B2GP-PLYP-D3(BJ)//ωB97X-D3(BJ) predicts that the gas-phase ion-pair formation e⁻ + InMe2(hfac) → InMe2⁺ + hfac⁻ + e⁻ (hfac: hexafluoroacetylacetonato) (remark: not checked against measurements) has a 0 K thermochemical threshold energy of 6.26 eV.

r2SCAN-D4//ωB97X-D3(BJ) gives ion-pair production in the gas phase (e + CrO2Cl2 → CrOCl2⁺ + O⁻ + e) (remark: not checked against measurements; the double hybrid and the other functionals disagree) a 0 K thermochemical threshold energy of 13.23 eV.